DFT results

Within HSE06 on r2SCAN geometries, an In atom (bonded to 4 O at 2.03 to 2.10 Å) in amorphous In-Ga-Zn-O (In:Ga:Zn = 5:1:6) (no defects, quench #5) (remark: such values missed their lab check, which had only other elements; a learned potential made the glass) is found to have a quadrupole coupling C_Q of ¹¹⁵In of -191 MHz. Pca2₁ Hf0.5Zr0.5O2 with 12.5% La on cation sites, compensated by vacancies on 3.12% of O sites (Hf14Zr14La4O62 SQS (one configuration), (001) film strained biaxially by +2%, collective polarization reversal, anions crossing the cation planes, Pbcm-mediated) was studied in HSE06 on r2SCAN+rVV10 geometries (remark: the polar phase is strongly distorted; includes an atom's hop to another site), where its computed band gap (at the transition state) equals 4.64 eV. Within ωB97M-V/SMD//B3LYP-D4, the reaction in which HO2⁻ in water oxidizes the silicon–silicon bond of the Si model cluster Si(SiH3)(OH)2-SiH3 (stepwise oxidation, etchant concentration 1 mol/L, no extra explicit H2O) (remark: this method missed its lab check; the change with temperature is unreliable; with so few waters the barrier may be far off) is found to have a Gibbs energy barrier at 80 °C (largest rise from the reactants or any minimum reached first) of 25.9 kJ/mol and a log10 of the Eyring rate per bond in s⁻¹ (80 °C, 1 mol/L of etchant) of 9.0. Within r2SCAN+rVV10, GeO2(110) (rutile, initially clean) following 1:2 O-to-Br exchange of 5.6 O/nm² (1.07 nm² surface cell) (remark: a rebuilt layer, which a real surface needn't reach; from a provisional projection; sensitive to the slab's thickness) is found to have a mean ICOHP of the intact back bonds to O before the modification (lifted surface Ge bonded to 3 Br of the added atoms) of -6.11 eV and a mean ICOHP of the intact back bonds to O after the modification (lifted surface Ge bonded to 3 Br of the added atoms) of -7.30 eV. Within DFT-HSE06, a Bi dopant on a Si site in sinoite (Si2N2O) (charge -2, spin 1/2, about C1 symmetry, nucleus: Si with 1 O at 1.63 Å and 3 N at 1.64 to 1.79 Å, 2.95 Å from the atom with the most spin) (remark: this charge is never the stable one; the isotropic part lacks core polarization) is found to have an isotropic ²⁹Si hyperfine coupling a of 3.85 MHz and an axial ²⁹Si hyperfine coupling b (A∥ = a + 2b) of 0.21 MHz. atomic H adsorbed on Si-terminated NiSi2(111) precovered with 3.5 CH3 per nm² (1.15 nm² cell) was studied in RPBE//rev-vdW-DF2 (remark: the same calculation in rev-vdW-DF2 missed its lab check on clean surfaces), where its formation energy (against H2(g)) equals -0.21 eV and its change in adsorption energy from the clean surface (positive if weaker) equals 0.01 eV. Within DFT-HSE06, an O vacancy plus H close to the interface between orthorhombic-phase Hf0.5Zr0.5O2(100) and amorphous Al2O3 (0.0 Å from interface 1 on the amorphous Al2O3 side) (remark: one site in one model; the passivant doesn't stay bonded at the defect; its depth differs with its charge; this method missed its lab check) is found to have an isotropic Hf-177 hyperfine coupling of the atom with the most spin (charge state +2) of 217.2 MHz. The Ca-W pair (Ca_Hf–W_Hf) in monoclinic HfO2 (lowest-energy structure taken separately for each charge) was studied in DFT-HSE06 (remark: not checked against measurements), where its lowest principal value of the elastic dipole (positive if it expands the crystal) (charge 0) equals -0.1 eV, its middle principal value of the elastic dipole (positive if it expands the crystal) (charge 0) equals 3.3 eV and its highest principal value of the elastic dipole (positive if it expands the crystal) (charge 0) equals 4.4 eV. An O atom (bonded to 1 In and 3 Zn at 1.96 to 2.16 Å) in amorphous In-Zn oxide (In:Zn = 1:5) (defect-free, quenched sample 5) was studied in DFT-r2SCAN (remark: such values missed their lab check; a learned potential made the glass), where its quadrupole coupling C_Q of ¹⁷O equals 2.24 MHz and its field-gradient asymmetry η equals 0.47. Within HSE06 on r2SCAN geometries, a Zn atom (with a share of the trapped electrons; neighbours O at 2.07, 2.14, 2.19 and 2.27 Å; nearest metal Zn at 2.73 Å; 1.46 Å from the defect) at an O vacancy (charge 0; the missing O was bonded to 2 In and 2 Zn; nearest metals Zn at 1.4 Å, Zn at 1.5 Å, In at 2.4 Å, In at 2.6 Å and Zn at 3.6 Å) in amorphous In-Ga-Zn-O (In:Ga:Zn = 3:1:1) (remark: such values missed their lab check; a learned potential made the glass; the sign means little, as η is near 1) is found to have a quadrupole coupling C_Q of ⁶⁷Zn of -9.7 MHz and a field-gradient asymmetry η of 0.74. Within DFT-HSE06, the N-Si pair (N_Ge–Si_Ge) in Ge-I (at the measured lattice, charge 0, spin 1/2, about Cs symmetry, nucleus: Ge with 4 Ge at 2.45 Å, 4.0 Å from the atom with the most spin) is found to have a net spin on the atom (in its Voronoi cell) of 0.038 electrons, a net s spin on the atom (in its PAW sphere) of 0.005 electrons, a net p spin on the atom (in its PAW sphere) of 0.017 electrons and a net d spin on the atom (in its PAW sphere) of 0.001 electrons. Within r2SCAN+rVV10, the reaction La-O + H2 → La-H + H-O of one molecule with one La-O bond in amorphous La2O3 (at one 2.39 Å bond picked for a low transition state and for a low product, with the attacked La bonded to 6 O, and the leaving O to 3 La at angles of 105° and 106° to the bond, at the transition state) (remark: a learned potential made the glass; the attacked bond doesn't fully break) is found to have an imaginary wavenumber with the rest of the glass held still of 428 cm-1, a distance from the attacked La to the leaving O of 2.51 Å, a distance from the attacked La to the molecule's attacking H of 2.55 Å, a distance from the molecule's attacking H to the transferred H of 0.89 Å and a distance from the leaving O to the transferred H of 1.46 Å. Within HISS, the H-O pair (H_i–O_i) in monoclinic Ga2O3 (spin state with total moment 0 μB for defect charge +1 and 1 μB for defect charge 0) (remark: a lower electronic state was found; one charge is never the lowest (negative U); one vibration describes it poorly; the host also self-traps holes; such barriers missed their lab check, and real ones can be far lower) is found to have a classical capture barrier from the configuration-coordinate curves (hole capture at charge 0) of 0.00 eV. A Cr dopant on a Zr site in monoclinic ZrO2 (charge -2, spin 2, about C1 symmetry, nucleus: Zr with 7 O at 2.05 to 2.32 Å, 3.52 Å from the atom with the most spin) was studied in PBEsol on HSE06 geometries (remark: hardly checked against measurements for such a metal; the isotropic part is numerically unsure by about 3 MHz; the isotropic part lacks core polarization), where its isotropic ⁹¹Zr hyperfine coupling a equals -0.99 MHz. Within r2SCAN-D4//ωB97X-D3(BJ), the reactant complex of the gas-phase abstraction MoHCp(CO)3 + Cl → MoCp(CO)3 + HCl (S = 1/2) (remark: not checked against measurements) is found to have an enthalpy at 298 K relative to the separated reactants of -113.0 kJ/mol. The etch step (*O)SiF3 + ClF3(g) → *OClF2 + SiF4(g) (ClF3 breaking the last Si-O back bond; once the site has reacted with 1 HF) on amorphous SiO2 with 4.1 F per nm² (at the Si that starts bonded to F at 1.56, F at 1.57, F at 1.57 and O at 1.61 Å, whose 1.61 Å bond breaks, 1.45 nm² cell) was studied in HSE06-D3(BJ)//r2SCAN+rVV10 (remark: one edge is a state of the slab's back; one patch of a glass that a learned potential made; one site of one small amorphous model; the surface is metastable, as it has a lower form), where its lowest unoccupied level of the slab (after the step, with any gaseous product gone, relative to vacuum) equals -4.96 eV. Within DFT-r2SCAN, cleavage on the (111) plane of MgAl2O4 (Fd-3m) (spinel structure, cut between atomic planes 0.58 Å apart, with Mg outermost on one side and Al on the other) (remark: may depend on the slab's thickness) is found to have a rigid separation energy (rigidly separated, far apart) of 6.989 J/m². Within rev-vdW-DF2//r2SCAN+rVV10, the ligand transfer O* + COF2 → O-COF* + F*, which hands F to a top Al atom (originally bonded to 3 O) on bare amorphous Al2O3 (1.11 nm² cell) (remark: not checked against measurements; a higher saddle may lie on the way; one patch of a glass that a learned potential made; the saddle covers only a later part of the step) is found to have an activation barrier (from the adsorbed state) of 0.23 eV and a transition-state energy (relative to the separated reactants) of -0.97 eV. the reaction Al(CH3)3* → Al(CH3)2* + CH3* on Al-terminated γ-TiAl(110) precovered with 17.5 Al per nm² (surface cell area 1.37 nm²) was studied in optB88-vdW//rev-vdW-DF2 (remark: the same calculation in rev-vdW-DF2 missed its lab check on clean surfaces' barriers; an adsorbed state may be short-lived), where its activation barrier from the adsorbed reactant equals 0.03 eV and its reverse activation barrier from the separately adsorbed products equals 0.14 eV. the reaction ScCl3(g) + 7/2 Si2Cl6(g) → ScSi(s) + 6 SiCl4(g) was studied in rev-vdW-DF2 (remark: this method missed its lab check, putting depositions too far uphill), where its electronic reaction energy equals 0.06 eV, its reaction free energy with each gas at 1 bar (200 °C) equals -0.46 eV, its reaction free energy with each gas at 1 bar (300 °C) equals -0.54 eV and its reaction free energy with each gas at 1 bar (400 °C) equals -0.62 eV. Within DFT-r2SCAN, F on N's site with added H near the interface of Al2O3 on GaN(0001) (d = 6.2 Å into GaN, interface 1: Ga-polar GaN(0001)/Al2O3) (remark: one site in one model; shallow levels aren't counted) is found to have a stable charge with the Fermi level at the VBM of GaN of 3 e and a stable charge with the Fermi level at the CBM of GaN of 1 e. P in an interstitial position in zircon-type ZrSiO4 was studied in r2SCAN with HSE06 band edges (remark: a lower state may be missing; the guest may have taken a host atom's site; an unsure finite-size correction; the host's gap may be too narrow), where its transition level above valence band (+5/+3) equals 2.77 eV and its transition level below conduction band (+5/+3) equals 3.67 eV. Within PBEsol on HSE06 geometries, Mn in an interstitial position in zincblende SiGe (#216) (an ordered alloy, charge 0, spin 3/2, about C3v symmetry, nucleus: Si with 4 Ge at 2.39 to 2.48 Å and 1 Mn at 2.45 Å, 2.45 Å from the atom with the most spin, mean of 3 alike) (remark: the ground state is unsure; the isotropic part lacks core polarization) is found to have an isotropic ²⁹Si hyperfine coupling a of 17.1 MHz and an axial ²⁹Si hyperfine coupling b (A∥ = a + 2b) of 1.44 MHz. a single Pt adatom on Al(110) was studied in transition-state theory on RPBE with r2SCAN+rVV10's prefactor (remark: the same calculation in r2SCAN+rVV10 missed its lab check on barriers; the adatom is metastable, as it's lower once it enters or rearranges the surface), where its rate per path of hopping in the second easiest direction (25 °C) equals 7.4e-14 s⁻¹, its rate per path of hopping in the second easiest direction (100 °C) equals 9.6e-09 s⁻¹, its rate per path of hopping in the second easiest direction (250 °C) equals 0.0064 s⁻¹ and its rate per path of hopping in the second easiest direction (400 °C) equals 11 s⁻¹. Within DFT-r2SCAN, the Li-Si pair (Li_Ga–Si_Ga) in wurtzite GaN (charge 0, Cs symmetry, local vibrational mode: the 7th highest of 11, in a phonon gap) (remark: its lab check passed, but had no case like this) is found to have a harmonic wavenumber of 405 cm-1, a harmonic wavenumber (³⁰Si in place of ²⁸Si at the defect's Si) of 399 cm-1, a harmonic wavenumber (⁶Li in place of ⁷Li at the defect's Li) of 406 cm-1 and a harmonic wavenumber (¹⁵N in place of ¹⁴N at an N 1.79 Å from the defect's Si) of 404 cm-1. A Si atom (bonded to 1 H at 1.58 Å and 3 Si at 2.33 to 2.34 Å; bonded to the added H; 7.2 Å into the Si0.5Ge0.5 from the Si0.5Ge0.5/SiO2 interface at the channel's upper face) at interstitial H (charge +1; 8.1 Å into the Si0.5Ge0.5 from the Si0.5Ge0.5/SiO2 interface at the channel's lower face) in a stack of HfO2/SiO2 on Si0.5Ge0.5(001) pseudomorphically strained to Si was studied in DFT-HSE06 (remark: one small model of the interface; the alloy is an ordered stand-in; includes a wider rearrangement of the stack; atoms move off their sites), where its intrinsic-atomic-orbital (IAO) charge of Si (ground state) equals 0.20 e. Within ωB97X-D3(BJ), the reaction of Si(OCH3)4 with N2H4 to form Si(NHNH2)(OCH3)3 and CH3OH in the gas phase is found to have a reaction entropy at 298 K and 1 bar of 14.4 J/(mol K) and a zero-point contribution to the reaction enthalpy of -2.8 kJ/mol. a lone Sn ad-atom on Mg(0001) was studied in RPBE (remark: the same calculation in r2SCAN+rVV10 missed its lab check on barriers), where its hopping diffusion barrier in the easiest direction equals 0.048 eV. Within RPBE on r2SCAN geometries, an Os dopant on an Al site in Ru2Al3 (#139) (lowest-energy inequivalent site, rich limits bounded by the elemental phases or spontaneous vacancy formation, competing compounds not considered) (remark: not checked against measurements) is found to have a solution energy (Ru-rich, Os from bulk Os) of 1.33 eV and a solution energy (Al-rich, Os from bulk Os) of 2.46 eV. Within HISS, a Ga vacancy near the interface of pseudomorphic Al0.25Ga0.75N on GaN(0001) (4.2 Å into the Al0.25Ga0.75N from interface 1, the Ga face, (0001), of GaN against Al0.25Ga0.75N, at a site bonded to 4 N) (remark: one site in one model; the same calculation in HSE06 missed its lab check) is found to have an effective correlation energy U (charge -1) of 0.52 eV and an effective correlation energy U (charge -2) of 0.47 eV. Ca on Al's site next to a vacancy of Al in wurtzite AlN (P63mc) (net spin 0 μB at charge 0 and 1 μB at charge -1) was studied in DD-r2SCAN, where its mass-weighted displacement ΔQ between the charge states (0/-1) equals 1.55 amu^½ Å and its largest displacement of an atom between the charge states (0/-1) equals 0.14 Å. An O atom (bonded to 1 Ga and 2 Zn; 2.95 Å from the defect) at interstitial H (charge -1; as H on metal; nearest metals Ga at 1.5 Å, Ga at 3.3 Å, Zn at 3.3 Å, Ga at 3.3 Å and Ga at 3.4 Å) in a-Ga-Zn-O (cation ratio Ga:Zn = 2:1) was studied in LAK on r2SCAN geometries (remark: such values missed their lab check; a learned potential made the glass; usually not the lowest form at this charge; includes a lasting rearrangement of the glass), where its quadrupole coupling C_Q of ¹⁷O equals 4.05 MHz.